Task: estimate the r2SCAN+rVV10 result for a free-standing (110) film of 4 cation layers cut from α-PbO2-type (Pbcn) SnO2 (indexed on a 4.7 × 5.7 × 5.2 Å cell, with 2 HF taken up on each face per 39 Å² cell) (remark: not checked against measurements).
Answer: average Bader charge on the cations of cation plane 1, counting inwards from the surface (mean of the two sides) 2.61 e and average Bader charge on the cations of cation plane 2, counting inwards from the surface (mean of the two sides) 2.60 e

Q: What does r2SCAN+rVV10 give for a free-standing (010) film of 6 cation layers cut from brookite (Pbca) TiO2 (indexed on a 9.2 × 5.4 × 5.1 Å cell, with 2 H2O taken up on each face per 47 Å² cell) (remark: not checked against measurements)?
A: The average Bader charge on the cations of cation plane 1, counting inwards from the surface (mean of the two sides) is 2.31 e, the average Bader charge on the cations of cation plane 2, counting inwards from the surface (mean of the two sides) is 2.34 e and the average Bader charge on the cations of cation plane 3, counting inwards from the surface (mean of the two sides) is 2.35 e.